HgBe3Te4 (I-42m, #121) by G0W0 from r2SCAN (with r2SCAN's spin-orbit coupling added) -> calculated energy difference between the lowest direct and fundamental quasiparticle gaps (G₀W₀ including spin–orbit coupling) 0.37 eV
chalcopyrite silver gallium ditelluride by G0W0 from r2SCAN (with r2SCAN's spin-orbit coupling added) -> calculated energy difference between the lowest direct and fundamental quasiparticle gaps (G₀W₀ including spin–orbit coupling) 0.00 eV
ZnWO4 (P2/c) by G0W0 from r2SCAN (with r2SCAN's spin-orbit coupling added) -> calculated energy difference between the lowest direct and fundamental quasiparticle gaps (G₀W₀ including spin–orbit coupling) 0.00 eV
HfSnO4 (P2/c) by G0W0 from r2SCAN (with r2SCAN's spin-orbit coupling added) -> calculated energy difference between the lowest direct and fundamental quasiparticle gaps (G₀W₀ including spin–orbit coupling) 0.06 eV
chalcopyrite magnesium germanium diarsenide by G0W0 from r2SCAN (with r2SCAN's spin-orbit coupling added) -> calculated energy difference between the lowest direct and fundamental quasiparticle gaps (G₀W₀ including spin–orbit coupling) 0.00 eV
MgSe2 (Pnnm, #58) by G0W0 from r2SCAN (with r2SCAN's spin-orbit coupling added) -> calculated energy difference between the lowest direct and fundamental quasiparticle gaps (G₀W₀ including spin–orbit coupling) 0.18 eV
ZnInAsTe (Pmn21, #31) by G0W0 from r2SCAN (with r2SCAN's spin-orbit coupling added) -> calculated energy difference between the lowest direct and fundamental quasiparticle gaps (G₀W₀ including spin–orbit coupling) 0.00 eV
AgZn2AlTe4 (I-42m, #121) by G0W0 from r2SCAN (with r2SCAN's spin-orbit coupling added) -> calculated energy difference between the lowest direct and fundamental quasiparticle gaps (G₀W₀ including spin–orbit coupling) 0.00 eV